{"compound": "wurtzite GaN", "space_group": "P63mc", "system": "Be on Ga's site next to O on N's site, in its lowest form at each charge", "method": "DD-r2SCAN", "remark": "not checked against measurements", "P_min (q = 0), lowest principal value of the elastic dipole tensor P_ij (P > 0 for expansion) [eV]": -9.7, "second-largest principal component of the elastic dipole tensor for charge state 0 (positive if the defect expands the lattice) [eV]": -9.7, "highest principal component of the elastic dipole tensor, P_max (charge state 0, positive for expansion of the host) [eV]": -3.4}
{"compound": "monoclinic hafnium oxide", "space_group": "P21/c, #14", "system": "La on the Hf site complexed with a vacant O site, in its lowest form at each charge", "method": "DFT-r2SCAN", "remark": "the supercell may bias an open shell's anisotropy; not checked against measurements", "P_min (q = 0), lowest principal value of the elastic dipole tensor P_ij (P > 0 for expansion) [eV]": 3.7, "second-largest principal component of the elastic dipole tensor for charge state 0 (positive if the defect expands the lattice) [eV]": 12.5, "highest principal component of the elastic dipole tensor, P_max (charge state 0, positive for expansion of the host) [eV]": 17.2}
{"compound": "4H-SiC", "space_group": "P63mc", "system": "Mg on Si's site next to a vacancy of C, in its lowest form at each charge", "method": "DFT-r2SCAN", "remark": "not checked against measurements", "lowest diagonal component of the elastic dipole tensor in its principal axes, for charge state +1 and a Fermi level at the valence band edge (positive if it swells the crystal) [eV]": 2.1, "middle principal elastic dipole moment at charge +1, Fermi level at VBM (sign convention: positive expands the crystal) [eV]": 5.8, "most positive principal value of the elastic dipole tensor for charge state +1, Fermi level pinned at the VBM (positive for an expansive defect) [eV]": 10.2}